Computed values

1. N-on-O substitutional defect near the amorphous HfO$_2$/amorphous InGaZn$_4$O$_7$ heterointerface, 0.7 Å into the amorphous HfO2 from interface 2, at a site bonded to 3 Hf: DFT-r2SCAN (remark: one site in one model; one charge is only metastable; not converged with the cell's size; the same calculation in HSE06 missed its lab check) E$_t$ − E$_v$ (+1/0), a-InGaZn$_4$O$_7$ 1.46 eV
2. cubic gallium antimonide (No. 216), recoil event initiated on the antimony sublattice, bonded to 4 Ga, 144-atom cell at 0 K, kicked about 3° off [110], 33° from pointing at a bonded neighbour, on a line that passes 0.2 Å from the Sb atom 4.3 Å ahead: r²SCAN molecular dynamics (remark: not checked against measurements) total formation energy of the relaxed defects left by a recoil of 15.7 eV 3.77 eV, total formation energy of the relaxed defects left by a recoil of 17.2 eV 3.77 eV
3. atomic Cl adsorbed on Rh(211) precovered with 5.6 Cl per nm², 1.07 nm² cell: rev-vdW-DF2 (remark: this method missed its lab check on clean surfaces) E$_{ads}$ (negative if bound) -2.93 eV, ΔΔE_ads vs. clean surface (positive = weaker binding) 0.95 eV
4. aluminum nitride, V$_\text{N}$–S$_\text{N}$ center, charge -2, atom: S with 4 Al at 2.20 to 2.34 Å, part of the defect: PBEsol ΔSCF on r²SCAN geometries (remark: such values missed their lab check, which had only other elements) S 2p core-level shift with respect to S_N in the +1 charge state -1.71 eV
5. bare TiN(100) surface, surface Ti atom (bonded to 5 N, and to N of the adsorbate; 0.1 Å below the adsorbate-free surface's top heavy atom; one of 2 alike) beside the adsorbed product of the step SiH2(NEt2)2 → SiH2(NEt2)* + NEt2*, coverage 0.86 per nm²: PBEsol ΔSCF on r²SCAN+rVV10 geometries (remark: its lab check passed, but had no case like this; the program warned about the relaxation's electronic state; its calibration, in a metal, may not carry over; the product may have lower forms) Ti 2p3/2 binding energy (referenced to the Fermi level, calibrated to one measured line) 454.79 eV
6. alpha-quartz SiO2 (P3221), Al on Si's site next to S on O's site, charge +2, spin 1/2, about C1 symmetry: PBEsol on HSE06 geometries total net spin on aluminum atoms 0.00 electrons, total net spin on oxygen atoms 0.32 electrons, total net spin on sulfur atoms 0.67 electrons, total net spin on silicon atoms 0.01 electrons
7. tetragonal ruthenium dioxide (No. 136), V_O–P complex: DFT-r2SCAN (remark: not checked against measurements; run without spin, though r2SCAN would give the crystal moments) log₁₀ c$_v$ for 50% P trapping at 100 °C (c$_v$ in vacancies per host atom) -27.8, log₁₀ c$_v$ for 50% P trapping at 400 °C (c$_v$ in vacancies per host atom) -15.5, log₁₀ c$_v$ for 50% P trapping at 800 °C (c$_v$ in vacancies per host atom) -9.8
8. clean 4H-SiC (11-20), surface Si atom (bonded to H and 3 C; level with the adsorbate-free surface's top heavy atom) beside reacted SiH4 (split into SiH3 (on C) and H (on Si)), coverage 0.93 per nm²: r²SCAN on r²SCAN+rVV10 geometries (remark: other products may be lower) ground-state Bader charge of Si 2.73 e, atoms-in-molecules (AIM) charge on Si with the core vacancy present and its charge counted 1.77 e
9. rhombohedral indium gallium zinc oxide (No. 160), K$_\text{In}$, ordered model, charge -2, no free-carrier scattering, 1e20 defects/cm³: PBEsol (partly with r²SCAN force constants) + T-matrix and Boltzmann transport (remark: the same calculation in r2SCAN missed its lab check on dopants that give free carriers; the defect's scattering is probably a little low; the real, disordered material conducts heat much less well) mean phonon relaxation rate due to defect scattering at 0.5 THz 0.038 ns⁻¹, mean phonon relaxation rate due to defect scattering at 1 THz 0.51 ns⁻¹, mean phonon relaxation rate due to defect scattering at 1.5 THz 2.3 ns⁻¹, mean phonon relaxation rate due to defect scattering at 2 THz 16 ns⁻¹, mean phonon relaxation rate due to defect scattering at 3 THz 43 ns⁻¹, mean phonon relaxation rate due to defect scattering at 4 THz 48 ns⁻¹
10. bare Ir(111) surface, ordered monolayer of the carboxylic acid C7H6O2 (R-COOH → RCOO* + ½ H2, R = phenyl), 4.49 molecules per nm², 2 per cell: rev-vdW-DF2 average number of bonds anchoring the adsorbate to the surface 2 per molecule, mean molecule–substrate oxygen–iridium bond distance 2.10 Å
11. bare Cu(100) surface, ordered monolayer of the alcohol C8H18O (R-OH → RO* + ½ H2, R = octyl), 5.26 molecules per nm², 2 per cell: optB88-vdW on rev-vdW-DF2 geometries (remark: this kind of calculation missed its lab check; such changes were mostly too negative; noisy by about 0.05 eV) work function change upon coating -1.25 eV
12. P21/c HfO$_2$ with 6.25% of the cations replaced by Sr and 12.5% by Ta, stress-free, one quasi-random Hf26Ta4Sr2O64 cell: r²SCAN+rVV10 effective coordination of O atoms 3.3, d$_{mean}$(O), bond length 2.118 Å
13. a single Ru adatom at a close-packed step of V(110): transition-state theory on r²SCAN+rVV10 with PBEsol's prefactor (remark: this method missed its lab check on barriers) k$_{hop}$,down per path (T = 25 °C) 6.4e-20 s⁻¹, k$_{hop}$,down per path (T = 100 °C) 1.3e-13 s⁻¹, k$_{hop}$,down per path (T = 250 °C) 2.1e-06 s⁻¹, k$_{hop}$,down per path (T = 400 °C) 0.021 s⁻¹
14. amorphous indium-zinc oxide (1:3 In:Zn), In atom (bonded to 6 O; to 5 O without the defect; 3.56 Å from the defect) at an O vacancy holding one H (charge +1; as H on metal; the missing O was bonded to 3 In and 1 Zn; nearest metals In at 2.0 Å, In at 2.3 Å, Zn at 2.6 Å, In at 2.7 Å and In at 3.6 Å): DFT-r2SCAN (remark: such values missed their lab check, which had only other elements; a learned potential made the glass) ¹¹⁵In nuclear quadrupole coupling constant (C_Q) -218 MHz, quadrupolar asymmetry parameter η$_Q$ 0.86
15. the aqueous equilibrium [In(C2H4NO2)2(H2O)2]⁺ + C2H4NO2⁻ ⇌ [In(C2H4NO2)3] + 2 H2O, ligand, in any protonation state: glycinate: PBE0-D3(BJ)/SMD//B3LYP-D4 with 12 explicit outer waters (remark: the same calculation in ωB97M-V/SMD missed its lab check; the method's mean absolute error on like measurements is 3.3 log units) log10 of the stability constant at 25 °C 6.3
16. vitreous GeSe$_2$, one CO2 molecule, at one cell's bottleneck, centred 2.62 Å from the nearest atom of the undisturbed glass, closest contact O to Se 2.85 Å, at the transition state: r²SCAN+rVV10 (remark: a learned potential made the glass; the top is approximate, as no saddle converged) highest harmonic frequency of the guest (host atoms fixed) 2390 cm-1, 2nd highest harmonic eigenfrequency of the guest with the glass immobilised 1350 cm-1, harmonic wavenumber ν̃ of the 3rd highest guest mode in a rigid glass matrix 620 cm-1, 4th highest guest harmonic frequency in the frozen-host approximation 590 cm-1, 5th highest guest harmonic frequency in the frozen-host approximation 200 cm-1, 6th highest guest harmonic frequency in the frozen-host approximation 110 cm-1